First-principles data

crystal  space group  system  theory  density of states within about 0.2 eV of the Fermi level [states/eV per atom]
trigonal CoNiW2As4  #164  lattice fixed to that of CoNiW2P4  rMS-RPBEl  0.282